Relaxed structures from a DFT study of these cases:
- methoxo(methyl)bis(methylcyclopentadienyl)hafnium adsorbed on a full inhibitor layer of ethanol (bound by EtOH + OH* → C2H5O* + H2O; 5.9 per nm²) on amorphous HfO2 with 6.7 OH per nm²
- the reaction O-H* + Hf(MeCp)2Me(OMe) → O-Hf(MeCp)2Me* + MeOH (Hf(MeCp)2Me(OMe) = methoxo(methyl)bis(methylcyclopentadienyl)hafnium) at a full inhibitor layer of ethanol (bound by EtOH + OH* → C2H5O* + H2O; 5.9 per nm²) on amorphous HfO2 with 6.7 OH per nm²
- the reaction O-H* + Hf(MeCp)2Me(OMe) → O-Hf(MeCp)2(OMe)* + CH4 (Hf(MeCp)2Me(OMe) = methoxo(methyl)bis(methylcyclopentadienyl)hafnium) at a full inhibitor layer of ethanol (bound by EtOH + OH* → C2H5O* + H2O; 5.9 per nm²) on amorphous HfO2 with 6.7 OH per nm²
- the reaction [C2H5O]* + Hf(MeCp)2Me(OMe) → Me* + [C2H5O]Hf(MeCp)2(OMe) (Hf(MeCp)2Me(OMe) = methoxo(methyl)bis(methylcyclopentadienyl)hafnium) at a full inhibitor layer of ethanol (bound by EtOH + OH* → C2H5O* + H2O; 5.9 per nm²) on amorphous HfO2 with 6.7 OH per nm²
- methoxo(methyl)bis(methylcyclopentadienyl)hafnium adsorbed on a full inhibitor layer of ethanol (bound by EtOH + OH* → C2H5O* + H2O; 5.9 per nm²), less one molecule per cell, on amorphous HfO2 with 6.7 OH per nm²
- the reaction O-H* + Hf(MeCp)2Me(OMe) → O-Hf(MeCp)2(OMe)* + CH4 (Hf(MeCp)2Me(OMe) = methoxo(methyl)bis(methylcyclopentadienyl)hafnium) at a full inhibitor layer of ethanol (bound by EtOH + OH* → C2H5O* + H2O; 5.9 per nm²), less one molecule per cell, on amorphous HfO2 with 6.7 OH per nm²
- the reaction [C2H5O]* + Hf(MeCp)2Me(OMe) → Me* + [C2H5O]Hf(MeCp)2(OMe) (Hf(MeCp)2Me(OMe) = methoxo(methyl)bis(methylcyclopentadienyl)hafnium) at a full inhibitor layer of ethanol (bound by EtOH + OH* → C2H5O* + H2O; 5.9 per nm²), less one molecule per cell, on amorphous HfO2 with 6.7 OH per nm²
- the reaction O-H* + Hf(MeCp)2Me(OMe) → O-Hf(MeCp)2Me* + MeOH (Hf(MeCp)2Me(OMe) = methoxo(methyl)bis(methylcyclopentadienyl)hafnium) at a full inhibitor layer of ethanol (bound by EtOH + OH* → C2H5O* + H2O; 5.9 per nm²), less one molecule per cell, on amorphous HfO2 with 6.7 OH per nm²

They can include metastable forms and reference structures, such as a clean host or a free molecule. Learned potentials proposed many of the starting structures, and made any amorphous part.

A slab (C11H36Hf28O62), relaxed in r2SCAN+rVV10 with the first 49 atoms held:
137
Lattice="11.0452 0 0 -0.3012 10.8186 0 0 0 32.5" pbc="T T F"
H 3.936 6.808 6
O 4.147 7.473 6.655
H 0.503 1.544 7.021
H 2.618 3.776 7.005
O 1.034 0.885 7.479
O 1.971 3.436 7.627
H 6.892 8.544 7.691
O 1.544 9.102 7.869
O 9.528 8.735 8.066
Hf 3.057 7.979 8.209
H 4.377 10.627 8.22
O 2.018 6.307 8.3
O 4.565 9.685 8.312
O 6.901 8.257 8.61
Hf -0.088 9.996 8.559
O 10.165 4.413 8.75
Hf 2.333 1.742 8.914
O 4.261 1.958 8.916
Hf 1.026 4.792 8.981
H 6.879 6.044 8.958
O 9.872 0.572 9.287
O 6.962 5.309 9.578
O 7.571 2.533 9.751
Hf 8.725 8.243 9.782
O 1.72 0.124 9.932
Hf 5.617 9.168 10.042
O 1.548 3.061 10.13
Hf 8.717 4.309 10.109
O 3.958 7.954 10.117
Hf 5.618 2.347 10.356
O 9.403 6.454 10.389
O 10.53 9.066 10.431
O 5.564 0.263 10.567
Hf 8.797 1.012 10.78
O 7.66 9.826 10.836
O 0.983 5.385 10.872
O 5.046 4.194 10.951
O 6.887 7.56 10.973
O 9.74 2.813 11.216
Hf 6.206 5.764 11.69
O 1.466 8.172 11.661
Hf 0.733 10.249 11.7
Hf -0.152 6.857 11.828
Hf 0.517 3.438 11.92
O 7.726 4.499 11.956
O 4.279 2.079 12.061
O 6.846 1.814 12.203
Hf 3.387 7.977 12.179
O 5.192 9.052 12.168
O 9.966 0.178 12.264
O 0.995 1.492 12.355
O 4.176 6.119 12.351
Hf 5.163 0.3 12.635
O 10.286 5.04 12.595
O 2.783 10.192 12.553
Hf 7.381 8.69 12.747
Hf 4.043 3.96 12.825
O 9.404 8.1 12.803
O 2.072 3.996 13.15
O 6.737 6.891 13.471
O 6.715 10.463 13.471
Hf 7.479 3.149 13.589
O 5.806 4.313 13.627
O 0.443 9.908 13.732
O 0.389 6.88 13.909
Hf 10.786 1.068 13.996
O -0.057 3.162 14.221
O 3.019 8.109 14.236
O 8.862 1.748 14.29
O 4.481 0.026 14.538
Hf 10.243 5.157 14.577
O 8.3 4.696 14.841
Hf 10.157 8.607 14.753
Hf 2.25 10.087 14.758
O 3.863 2.786 14.882
O 7.923 8.754 14.86
O 6.526 1.873 14.987
H 5.735 4.952 14.995
Hf 7.894 0.153 15.134
O 1.55 1.225 15.088
Hf 1.869 3.344 15.121
O 3.219 5.193 15.135
Hf 1.938 6.797 15.349
Hf 7.473 6.672 15.364
O 9.611 10.523 15.397
O 9.492 6.842 15.626
O 0.767 5.058 15.809
Hf 4.852 1.434 15.946
O 5.842 5.413 15.903
O 1.004 8.623 15.863
O 6.532 0.067 16.726
O 3.084 10.787 16.7
Hf 4.18 4.838 16.957
H 5.803 8.099 17.044
H 7.836 3.287 17.115
O 2.507 3.475 17.167
O 3.004 6.654 17.168
H 6.081 10.043 17.176
C 6.778 7.648 17.298
O 5.179 2.914 17.418
H 0.265 2.064 17.637
H 10.745 3.746 17.559
H 7.451 8.44 17.647
H 1.924 0.998 17.713
H 3.083 8.624 17.699
C 2.564 0.128 17.857
H 1.606 10.076 17.941
C 0.284 3.034 18.142
C 7.446 3.567 18.096
H 7.248 4.64 18.085
H 6.584 6.977 18.142
C 3.071 7.651 18.192
C 6.194 2.783 18.426
C 1.702 3.535 18.352
H 6.441 1.721 18.522
H 0.958 7.635 18.598
H 1.667 4.572 18.703
H 4.02 7.534 18.715
O 4.641 5.236 18.805
H 8.21 3.365 18.85
H 4.014 1.205 19.041
C 3.411 0.295 19.102
H 2.209 2.941 19.121
H 10.842 2.909 19.111
C 1.901 7.544 19.142
H 3.784 10.264 19.237
H 5.771 3.117 19.376
H 1.915 6.588 19.668
H 1.946 8.342 19.888
H 2.776 0.374 19.988
C 4.975 5.526 20.126
H 6.036 5.285 20.291
H 4.868 6.602 20.321
H 4.224 3.671 20.945
H 3.06 5 20.976
C 4.114 4.746 21.104
H 4.4 4.974 22.133

A molecule (C15H22HfO2), relaxed in r2SCAN+rVV10:
40
C15H22HfO2
C -0.987 -2.874 -2.187
C 0.264 -2.057 -2.457
O 0.145 -0.763 -1.943
H -0.886 -3.886 -2.585
H -1.853 -2.403 -2.656
H -1.178 -2.934 -1.114
H 1.139 -2.563 -2.022
H 0.441 -1.993 -3.539
Hf 0.148 0.214 -0.246
C 1.144 2.449 -0.951
C 0.438 2.736 0.253
C 1.014 3.308 1.505
C -0.929 2.503 -0.006
C -1.075 2.096 -1.358
C 0.208 2.086 -1.943
H 2.211 2.538 -1.089
H 0.376 3.109 2.367
H 1.109 4.394 1.414
H 2.009 2.916 1.719
H -1.726 2.602 0.717
H -1.997 1.823 -1.847
H 0.441 1.767 -2.946
C 1.37 0.036 1.952
C 0.735 -1.222 1.827
C -0.327 -1.77 2.715
C 1.292 -1.862 0.7
C 2.304 -1.028 0.157
C 2.359 0.143 0.935
H 1.166 0.765 2.722
H 0.116 -2.381 3.506
H -1.024 -2.389 2.152
H -0.899 -0.971 3.186
H 0.991 -2.827 0.319
H 2.899 -1.24 -0.719
H 3.03 0.974 0.783
C -2.933 -0.253 0.123
O -1.586 -0.385 0.453
H -3.261 0.796 0.154
H -3.55 -0.816 0.833
H -3.139 -0.638 -0.884
